Crystal  Space group  Method  Result
USnTe  P4/nmm  PBEsol  largest atom-resolved magnetic moment 2.15 μ_B; μ_0M_s 0.00 T; Fermi-level spin polarization magnitude 0.0 %; lowest energy among non-FM spin configurations, referenced to FM -24 meV per magnetic atom
RbSb3O4I2  P1  HSE06  calculated E_g (direct) 3.34 eV
Zr2TiTe  I-4  r2SCAN  atomic volume 21.6 Å³ per atom
OsSbP  P21/c  r2SCAN  net spin moment 0.00 Bohr magnetons per atom
SbBrF2  Ama2  HSE06  calculated E_g (direct) 4.47 eV
Tl2Ba2O3  I213  r²SCAN, quasi-harmonic to first order  average linear CTE at 300 K (r2SCAN) 22.2 ppm/°C; mode-averaged Grüneisen parameter at 300 K calculated with the r²SCAN functional 1.84; constant-volume thermal pressure coefficient at 300 K from the r2SCAN functional 3.35 MPa/K
NH4NaI2  F-43m  r²SCAN+rVV10  calculated E_g (direct) 3.80 eV
Mg4Pt5ZnGe5  I-4  r2SCAN  solar absorption efficiency of a flat surface 25 %; negative of the ratio of the real to the imaginary part of the permittivity at 633 nm 2.54; optical reflectance for 633 nm light 83 %; daylight transmittance at a film thickness of 10 nm 57 %; difference in %R between polarizations (λ = 633 nm) 1 points; plasma frequency anisotropy ω_p,mid/ω_p,max along the principal axes 0.98